DFT results

Ge3C in No. 160, under 4 GPa pressure by DFT-PBE => relative change in volume ΔV/V_0 -4.395 %